Calculated properties

At the HSE06+D3 level, rhombohedral ordered Hf0.25Zr0.75F2 (R3m, no. 160) shows a calculated direct band gap of 2.617 eV.

At the DSH level, MgH4O2Br2 (C2/m) shows a calculated direct band gap of 8.012 eV.

According to HSE03, trigonal AsClSe (P3m1, no. 156) has a calculated direct band gap of 1.736 eV.

According to DFT (r2SCAN), Mg5ZnO6 (R32) (+0.5% biaxial strain in the (0001) plane) has a calculated direct band gap of 3.382 eV.